InGaS2 (indium gallium sulfide), Pb_Ga defect in a sheet, 1 in 9 by DFT (LDA) (remark: doubtful) → electron work function 5.39 eV
GaSe (gallium selenide) in P-6m2, sheet, 3 layers by HSE06@PBE → electron affinity 3.71 eV; vs experimental value: GaSe (phase not stated): electron affinity 3.35 eV